DFT results

* Sn3La6O2 (I4/mmm): PBEsol incompressibility 64 GPa
* Ge3Si2C (I-4m2): PBEsol incompressibility 98 GPa
* Pt2Ti4Si3Ge (Amm2): PBEsol incompressibility 177 GPa
* ScHf2Zr3N6 (C2/m): PBEsol incompressibility 265 GPa
* Y6AsSe5 (C2/m): PBEsol incompressibility 85 GPa
* Ag2MgI4 (I-42m): PBEsol incompressibility 14 GPa
* SnBe3Ru8Cr4 (Pm-3m): MACE-MPA-0 (machine-learned potential) incompressibility 204 GPa
* AgCsBr3 (I4/mmm): PET-OMat-S (machine-learned potential) incompressibility 11 GPa
* CuCo2Mo (I4/mmm): PBEsol (remark: doubtful: it relaxed to a cell whose proportions differ from the given one's by over 8%) incompressibility 263 GPa
* Ni3Co2Fe3 (P4mm): PBEsol incompressibility 207 GPa
* GaAu3Mg4 (P4/mmm): PET-OMat-S (machine-learned potential) incompressibility 70 GPa
* CaY2O4 (Cmcm): SevenNet-0 (machine-learned potential) incompressibility 110 GPa
* RhCu2Se4 (P2/m): PET-OMat-S (machine-learned potential) incompressibility 71 GPa
* Ti4ZrHf3As4 (Amm2): r2SCAN incompressibility 150 GPa
* Zn4Cu4Li (I4/mmm): SevenNet-0 (machine-learned potential) incompressibility 80 GPa
* Co4Ir2V3Ta (Amm2): PET-OMat-S (machine-learned potential) incompressibility 232 GPa
* SnInCa4Ge4 (P4/m): SevenNet-l3i5 (machine-learned potential) incompressibility 44 GPa
* Co4Mn8Si3Ge (P-43m): PET-OMat-S (machine-learned potential) incompressibility 200 GPa
* Cu4Pt2Co (Immm): EAM (force field) incompressibility 169 GPa
* HfTi5N5 (C2/m): HSE06 incompressibility 259 GPa
* Cu4Pt5Co (P4/mmm): PBEsol incompressibility 232 GPa
* SrLi2Se2 (P-3m1): MACE-MPA-0 (machine-learned potential) incompressibility 38 GPa
* Ti3Sc5N8 (R-3m): HISS incompressibility 263 GPa
* Sr2ScZrO6 (P21/c): PBEsol incompressibility 138 GPa
* ordered Zr0.375Ti0.625N (R-3m): PBEsol incompressibility 282 GPa
* CdCaBaPAs (Cmc2_1): PET-OMAD-S (machine-learned potential) incompressibility 44 GPa
* Ga4NiPd2Ca (R-3m): PET-OMat-S (machine-learned potential) incompressibility 75 GPa
* Sr8SiGe3O16 (P1): rigid-ion Morse (force field) incompressibility 69 GPa
* AgInTeSe (I212121): PET-MAD-S 1.6+D3(BJ) (machine-learned potential) incompressibility 46 GPa
* FrCuF3 (I4/mcm): vdW-DF2 incompressibility 31 GPa
* Sc4GeBiTe2 (P2/m): PET-MAD-S 1.6 (machine-learned potential) incompressibility 60 GPa
* AlZr4 (I4/m): EAM (force field) incompressibility 86 GPa